First-principles data

lead titanate (Cmm2, no. 35), In at the Pb position, under +1% of biaxial strain in the (110) plane, 25% In by DFT-PBE => net spin magnetic moment per cell 0.999 Bohr magnetons
LaYNb2O8 (C2), Mo substituting for Nb (site 1 of 2), 1 in 4 by DFT-PBEsol => net spin magnetic moment per cell 1 Bohr magnetons
α-cristobalite silica (P4_12_12, no. 92), neutral missing Si atom, 24-atom cell by DFT-PBE => net spin magnetic moment per cell 4 Bohr magnetons
ferroelectric sodium nitrite, neutral missing O atom, 32-atom cell by DFT (LDA) => net spin magnetic moment per cell 2 Bohr magnetons, maximum local spin moment 1.353 Bohr magnetons
BST50 (I4mm, no. 107), As at the O position (5-fold site), 16.7% As by LDA+U (remark: doubtful) => net spin magnetic moment per cell 0.374 Bohr magnetons, maximum local spin moment 0.128 Bohr magnetons
GeSb2Te4, neutral Sb vacancy (site 2 of 2) in a sheet, 28-atom cell by DFT-PBEsol (remark: doubtful: the moment doesn't fit the electron count, so bands are partly filled on this k-mesh) => net spin magnetic moment per cell 0.775 Bohr magnetons, maximum local spin moment 0.109 Bohr magnetons
titanium dioxide(B), neutral missing Ti atom (5-fold site), 36-atom cell by DFT-PBE (remark: doubtful) => net spin magnetic moment per cell 2 Bohr magnetons
AlIn2N3 (P3m1, no. 156), Ge at the N position (next to 4 In), 16.7% Ge by DFT-r2SCAN (remark: doubtful) => net spin magnetic moment per cell 0.210 Bohr magnetons, maximum local spin moment 0.043 Bohr magnetons